When La$_2$Cu$_2$AlGa$_5$ (space group Amm2) is calculated with DFT (r2SCAN), the bulk modulus B is 85 GPa.

We ran DFT-LDA on a two-dimensional structure of HfZrV$_2$S$_8$ (space group C2/m) (1L) and found that its net spin moment is 0.17 Bohr magnetons per atom.

When neutral interstitial lithium in Ba$_3$ZrCr$_2$O$_9$ (space group P$\bar{3}$m1) (supercell size: 30 atoms, reference: pure elements) is calculated with DFT (PBEsol), the formation enthalpy is -0.10 eV.

We ran DFT (PBEsol) on Cd$_2$Zn$_3$S$_5$ (space group Cm) and found that its volume is 21.4 Å³ per atom.

When the (11$\bar{2}$0) surface plane of Sr$_2$FeAuO$_6$ (space group R$\bar{3}$) (11.2 Å thick layer) is calculated with DFT (r2SCAN) (remark: not the ground state), the average nearest-neighbour interatomic distance is 2.008 Å, the slab thickness between the outermost nuclei is 10.69 Å and the shortest interatomic contact is 1.676 Å.

When the (110) surface plane of Nb$_5$Te$_4$ (space group I4/m) (14.5 Å thick layer) is calculated with r2SCAN+SOC (remark: doubtful: it includes the strain energy of another functional's geometry), the specific surface energy is 0.36 J m-2.

We ran DFT (PBEsol) on the (110) surface plane of PdNiSb (space group F$\bar{4}$3m) (8.3 Å thick layer) and found that its workfunction is 4.83 eV.

When SnGe$_5$Si$_8$ (space group Cm) is calculated with DFT (PBEsol), the calculated energy gap between occupied and unoccupied states is 0.139 eV.